First-principles data

clean Ru(0001) surface, reaction AlCl3 → AlCl2* + Cl* at a full inhibitor layer of aniline (bound by aniline → C6H6N* + ½ H2; 1.9 per nm²), slab cell with a surface area of 1.57 nm² by rev-vdW-DF2//r²SCAN+rVV10 (remark: not checked against measurements; an unconfirmed saddle) → transition-state energy referenced to the reactants at infinite separation -2.35 eV, reaction barrier from the adsorbed state 0.13 eV, increase in TS energy caused by the inhibitor, relative to the uninhibited surface, each at its best site -0.09 eV
the reaction SiHCl2* → SiHCl* + Cl* on Ni(111) by r²SCAN+rVV10//rev-vdW-DF2 (remark: the same calculation in rev-vdW-DF2 missed its lab check) → activation barrier relative to the adsorbed reactant 0.02 eV
bare GaN (10-10) substrate, Cl atom (in Cl2MoO2; bonded to Mo) of reacted MoO2Cl2 (split into ClMoO2 (on Ga and N) and Cl (on Ga)), θ = 1.01 nm⁻² by PBEsol ΔSCF on r²SCAN+rVV10 geometries (remark: not checked against measurements; other products may be lower; less sure, as electrons probably drifted into a level that the hole pulls down) → Cl 2p3/2 BE shift (reference: Cl attached to Mo in MoO2Cl2 vapor) -2.45 eV
gaseous ZnEt(iBu), name: ethyl(isobutyl)zinc by ωB97M-V without VV10//ωB97X-D3(BJ) → permanent dipole moment 0.42 D
the gas-phase dissociative electron attachment e⁻ + SiCpH2 → SiH2⁻ + Cp by r²SCAN-D4//ωB97X-D3(BJ) (remark: not checked against measurements) → reaction threshold energy from thermochemistry at 0 K 0.87 eV
tetragonal (P42/nmc) phase of ZrO2 doped with Ba on 3.12% of cation sites, with 1.56% of the O sites vacant for charge compensation, polar-phase (111) in-plane lattice, ε∥ = +1%, this phase in its lowest-energy epitaxial orientation, single quasirandom Zr31BaO63 supercell by r2SCAN (remark: not checked against measurements; the tetragonal cell is distorted, and is tetragonal only on average) → ε∞ (mean) 5.02
polar orthorhombic (Pca21) Hf0.5Zr0.5O2 with Ba on 6.25% of the cation sites and compensating vacancies on 3.12% of the O sites, (001) film at +2% biaxial strain, one quasi-random Hf15Zr15Ba2O62 cell, single domain, axis 1 the long one and 3 along the polarization as counted from fluorite by LDA (remark: not checked against measurements) → stiffness coefficient C11 286 GPa, stiffness coefficient C22 312 GPa, stiffness coefficient C33 306 GPa, stiffness coefficient C23 94 GPa, stiffness coefficient C13 87 GPa, stiffness coefficient C12 88 GPa
abstraction reaction NbBr5 + CH3 → NbBr4 + CH3Br in the gas phase by transition-state theory with Eckart tunneling on PBE0-D3(BJ)//ωB97X-D3(BJ) (remark: not checked against measurements) → log₁₀ of the rate coefficient in cm³ molecule⁻¹ s⁻¹ at 100 °C in the high-pressure limit -12.6, log₁₀ of the rate coefficient in cm³ molecule⁻¹ s⁻¹ at 200 °C in the high-pressure limit -12.5, log₁₀ of the rate coefficient in cm³ molecule⁻¹ s⁻¹ at 300 °C in the high-pressure limit -12.5, log₁₀ of the rate coefficient in cm³ molecule⁻¹ s⁻¹ at 400 °C in the high-pressure limit -12.4